DFT results

With r2SCAN, we obtain for AlZr2C MAX phase (space group No. 194) a L* of 70, a colour parameter a* of 6, a CIELAB yellow-blue coordinate b* of -5 and a C* (CIELAB color) of 8.
Calculations on FrOs2O6 (space group Fd-3m) with r2SCAN yield a largest sphere-integrated spin magnetic moment of 0.65 μB and an energy of the lowest competing magnetic order relative to the lowest altermagnetic order of -0.2 meV per magnetic atom.
Calculations on orthorhombic TaV5Mo6 intermetallic (space group No. 71) with r2SCAN yield a DOS at the Fermi level (SOC included) of 0.64 per eV per atom.
Calculations on hexagonal calcium silver gallium germanide (Ca3AgGa3Ge2) (space group No. 189) with r2SCAN yield a bare intraband plasma frequency ħω_p of 3.38 eV, a minimum unscreened ħω_p over polarizations of 3.20 eV, a lowest plasmon energy of 13.33 eV, a solar absorptance αs (opaque) of 42 %, a daylight transmittance of a 10 nm film of 14 % and a hyperbolic spectral bandwidth Δ(ħω) of 0.02 eV.
With r2SCAN, we obtain for monoclinic tantalum niobium ruthenium antimonide (TaNbRu2Sb2) (space group No. 6) an effective mass of electrons of 0.34 m₀.
With r2SCAN shifted to the HSE06 gap, we obtain for BaAg(SeO4)2 (space group P-1) a principal refractive index at 589 nm (55° from b) of 1.82, a RI at 589 nm (23° from the c axis) of 2.06 and a principal refractive index at 589 nm (21° from a) of 2.15.
With r2SCAN+SOC, we obtain for monoclinic K2CsAsF6 (space group No. 14) a spin-orbit-induced spin splitting in the valence band of 0.00 meV, a coefficient α of the SOC-induced valence-band spin splitting of 0.00 eV Å, a conduction-band spin splitting of 0.00 meV and a conduction band spin splitting parameter αc of 0.00 eV Å.
Calculations on tetragonal yttrium rhodium tin silicide (Y2Rh5SnSi2) (space group No. 127) with r2SCAN yield a bare intraband plasma frequency ħω_p of 3.78 eV, a minimum unscreened ħω_p over polarizations of 2.52 eV, a lowest plasmon energy of 17.87 eV, a solar absorptance αs (opaque) of 47 %, a daylight transmittance of a 10 nm film of 32 % and a hyperbolic spectral bandwidth Δ(ħω) of 0.00 eV.
Calculations on tetragonal Sc2PtGa2 intermetallic (space group No. 127) with r2SCAN yield an average Bader charge of Sc of 1.55 e, an average Bader charge of Pt of -1.57 e and an average Bader charge of Ga of -0.76 e.
Calculations on SmTbCF2 (space group P3m1) with r2SCAN yield a formation energy from the elements of -2.67 eV/atom.
With r2SCAN+rVV10, we obtain for orthorhombic SbOF3 (space group No. 63) an average atomic basin volume of antimony from Bader analysis of 8.4 Å^3, an average atomic basin volume of oxygen from Bader analysis of 14.5 Å^3 and an average atomic basin volume of fluorine from Bader analysis of 13.6 Å^3.
With r2SCAN, we obtain for monoclinic AgKP2O6 (space group No. 14) an occupation n_2p per O atom of 5.0 and a normalized first moment of the occupied O 2p projected density of states about the VBM of -4.03 eV.
With r2SCAN, we obtain for tetragonal ZrRuSn intermetallic (space group No. 129) a 450 nm reflectance of 46 %, a 550 nm reflectance of 49 %, a 633 nm reflectance of 44 % and a 650 nm reflectance of 43 %.
Calculations on Mg6IrGa2 (space group P-62m) with r2SCAN yield an occupation n_5d per Ir atom of 8.8, a mean energy of the filled iridium 5d states measured from the Fermi level of -2.26 eV, an occupation n_4s per Ga atom of 1.7, a mean energy of the filled gallium 4s states measured from the Fermi level of -6.04 eV, an occupation n_4p per Ga atom of 3.3 and a mean energy of the filled gallium 4p states measured from the Fermi level of -2.51 eV.
Calculations on rhombohedral C21H30AuF6Sb (space group No. 146) with r2SCAN+rVV10 yield a V/N of 8.6 Å³/atom.
With r2SCAN+rVV10, we obtain for triclinic C12H38CuN16O12 (space group No. 2) an average Bader charge of Cu of 1.09 e, an average Bader charge of C of 0.98 e, an average Bader charge of O of -0.93 e, an average Bader charge of N of -1.01 e and an average Bader charge of H of 0.38 e.